cobalt copper oxide (CoCuO₃) [R3̄]; PBEsol+DMFT; largest paramagnetic-state d-shell local moment at long times: 0.563 μB; max. d-shell μ_inst: 1.462 μB; quasiparticle mass enhancement: 2.222
gold bismuth antimonide (AuBi₂Sb) [R3̄m], (112̄0) surface plane, 10.7 Å thick; rMS-RPBEl (remark: doubtful: it includes the strain energy of another functional's geometry); surface energy per unit area: 0.39 J/m2